DFT results

| crystal | symmetry | theory | result |
|---|---|---|---|
| molybdenum nickel boride (MoNiB) | No. 62 | DFT (r2SCAN) | compression modulus 310 GPa |
| Ir-Pt-Al compound IrPtAl2 | No. 123 | DFT (r2SCAN) | imaginary part of the interband dielectric function at 3 eV 8.2; imaginary part of the interband dielectric function at 5 eV 7.2 |
| C24H24I2S2Si2 | P-1 | r²SCAN+rVV10 shifted to the HSE06 gap | calculated optical absorption onset relative to Eg 0.19 eV; absorption threshold for vertical transitions at α = 10 μm⁻¹ 1.98 eV; ideal solar cell efficiency for a 0.5 μm thick absorber with direct absorption only 10.2 % |
| Zr-Rh-In compound ZrRh4In3 | No. 139 | DFT (r2SCAN) | shear modulus G 70.9 GPa; Young's modulus 187 GPa; Poisson's ratio (μ) 0.32; calculated density 10.5 g cm⁻³; bulk modulus −V(∂P/∂V) 175 GPa; universal anisotropy factor AU 0.71 |
| Na3Ba3AsP2 | No. 189 | r²SCAN+rVV10 | sodium electric field gradient (Vzz) -0.49 ×10²¹ V/m²; Na quadrupolar asymmetry parameter ηQ 0.09; unsigned quadrupole coupling constant (QCC) of Na 1.23 MHz; position of the highest-frequency peak in the sodium NQR spectrum 0.615 MHz; barium electric field gradient (Vzz) 12.3 ×10²¹ V/m²; Ba quadrupolar asymmetry parameter ηQ 0.08 |
| silver hafnium telluride (Ag4HfTe4) | No. 121 | r²SCAN+rVV10 | calculated rate of change of the minimum vertical gap with the natural logarithm of volume -0.79 eV; bulk modulus −V(∂P/∂V) 43.2 GPa |
| sodium magnesium fluoride (Na6MgF8) | No. 225 | r²SCAN shifted to the HSE06 gap | absorption threshold for vertical transitions at α = 10 μm⁻¹ 9.09 eV; direct optical absorption coefficient α at λ = 589 nm 0.00 per μm; ideal solar cell efficiency for a 0.5 μm thick absorber with direct absorption only 0.0 % |
| Er(HSO4)3 | No. 14 | DFT (r2SCAN) | electron mass 11° off the a-axis 1.3 m_0; electron effective mass along b 2.8 m_0; electron effective mass at 11° from c* 3.5 m_0 |